crystal, case, theory, remark, isotropic ¹⁹⁵Pt hyperfine coupling a [MHz], axial ¹⁹⁵Pt hyperfine coupling b (A∥ = a + 2b) [MHz]
diamond cubic Si, "Pt_Si-C_i, charge +1, spin 1/2, about Cs symmetry, nucleus: Pt with 5 Si at 2.40 to 2.68 Å, part of the defect, 3.6 Å from the atom with the most spin", PBEsol on HSE06 geometries, transition-metal guests' couplings missed their lab check, -6.61, 17.5